Computed values

Q: What does DFT-PBEsol give for lithium metathiogermanate (Cc, No. 9)?
A: The mean bond length between the Li site and its 4 nearest neighbours is 2.422 Å.